1. LaPd2Pt3 [P6/mmm], interstitial C: r2SCAN meta-GGA E_bind (single C interstitial) -2.21 eV, partial atomic volume of a single added C atom 17.5 Å³, change in total magnetic moment of the cell on adding one C atom 0.00 μ_B
2. ZnZr8N4 [I4/m], C_i center: r2SCAN meta-GGA E_bind (single C interstitial) 1.11 eV, partial atomic volume of a single added C atom 3.4 Å³, change in total magnetic moment of the cell on adding one C atom 0.00 μ_B
3. delta-SrSiO3, C_i center: r2SCAN meta-GGA (remark: with the framework broken) E_bind (single C interstitial) -5.20 eV
4. Pd3Te4 [C2/m], C_i center: r2SCAN meta-GGA E_bind (single C interstitial) -4.04 eV, partial atomic volume of a single added C atom 20.2 Å³, change in total magnetic moment of the cell on adding one C atom 0.00 μ_B
5. Ni7Si3 [C2/m], C_i center: r2SCAN meta-GGA E_bind (single C interstitial) -1.93 eV, partial atomic volume of a single added C atom 10.0 Å³, change in total magnetic moment of the cell on adding one C atom 0.00 μ_B
6. Sc5As4Te [Immm], interstitial C: r2SCAN meta-GGA E_bind (single C interstitial) -3.20 eV, partial atomic volume of a single added C atom 16.7 Å³, change in total magnetic moment of the cell on adding one C atom 0.00 μ_B
7. CoP3 skutterudite, C_i center: r2SCAN meta-GGA (remark: with the framework broken) E_bind (single C interstitial) -3.18 eV
8. MgAl6O10 [Cm], C_i center: r2SCAN meta-GGA E_bind (single C interstitial) -6.38 eV, partial atomic volume of a single added C atom 15.0 Å³, change in total magnetic moment of the cell on adding one C atom 0.00 μ_B